Calculated properties

the reaction CHCHCHCHCHCC* + O* → CCHCHCHCHCC* + OH* on Mo(110) by rev-vdW-DF2 (remark: not checked against measurements) → surface reaction energy ΔE, each adsorbate in its own cell 0.78 eV
amorphous InGaZnO4 surface with OH at an areal density of 6.9 nm⁻², surface Zn atom (bonded to 4 O; 2.6 Å below the adsorbate-free surface's top heavy atom; one of 2 alike) beside reacted SiMe3Cl (split into C3H9Si (on O) and Cl (on In)), surface coverage 0.86 nm⁻² by HSE06 ΔSCF on r2SCAN+rVV10 geometries (remark: its lab check passed, but had no case like this; one small patch, and a learned potential made the glass; the surface is metastable, as it has a lower form; other products may be lower) → Zn 2p3/2 core-level shift with respect to the substrate line 0.28 eV
amorphous SiO2 surface with a Si-CH3 density of 4.1 nm⁻², reaction C-H* + RuO4 → C-(RuO4·H)*, supercell area of 1.45 nm² by HSE06-D3(BJ)//r2SCAN+rVV10 (remark: r2SCAN+rVV10 missed its lab check on barriers; a lower, reacted state exists; may include the release of crowding strain; one patch of a glass that a learned potential made; the slab may have a lower form) → energy barrier with respect to the adsorbed state 1.31 eV
monoclinic HfO2 [#14], In at the Hf position, charge 0, spin 1/2, about C1 symmetry, nucleus: Hf with 7 O at 2.07 to 2.18 Å, 2.07 Å from the atom with the most spin by r2SCAN on HSE06 geometries (remark: a lower, rearranged state exists) → local spin population from Voronoi analysis -0.016 electrons
*CHCO → *CCO + *H over Cu(111) by rev-vdW-DF2 → breaking C-H bond distance at the TS 1.68 angstrom, absolute value of the transition-state imaginary frequency, frozen slab 644 cm-1, Q_ads^TS (Bader, net) -0.64 e, change in forward activation energy on including zero-point energy -0.17 eV
Si(100)-(2×1) with H-Si-Si-H surface dimers (one H per dimer atom), aniline adsorbed, supercell area of 1.18 nm² by transition-state theory on HSE06-D3(BJ)//r2SCAN+rVV10 (remark: not checked against measurements) → log10 of the first-order rate constant for molecular desorption in s⁻¹ at 150 °C 11.7, log10 of the first-order rate constant for molecular desorption in s⁻¹ at 250 °C 12.6
bare Ru(0001) slab, reaction Hf(NMe2)4 → Hf(NMe2)3* + NMe2* (Hf(NMe2)4 = tetrakis(dimethylamido)hafnium) at a full inhibitor layer of methoxytrimethylsilane (bound by SiMe3(OMe) → SiC4H11O* + ½ H2; 2.5 per nm²), less one molecule per cell,, A = 1.57 nm², P = 10 Pa by transition-state theory on rev-vdW-DF2//r2SCAN+rVV10 (remark: not checked against measurements; from a constrained structure, not a true saddle; with estimated vibrations) → log10 of the first-order rate constant for reaction of the adsorbed species, in s⁻¹, at 250 °C 9.4
4H-SiC (P63mc) doped with bismuth to 3.0×10²¹ cm⁻³ (6.25% of the silicon sites), periodic array of neutral dopants, site beside 4 C (quasi-cubic), at the undoped r2SCAN lattice, a competing form, moved to the site beside 4 C (hexagonal), site symmetry 3m by r2SCAN (remark: not checked against measurements) → excess energy over the preferred structure with the dopant on a site of 3m symmetry 0.13 eV, mean radius R_1 of the first coordination shell of Bi 2.121 angstrom, min. NN distance of Bi 2.115 angstrom, d_max(Bi–NN) 2.140 angstrom, Bi displacement from the substitutional site 0.02 angstrom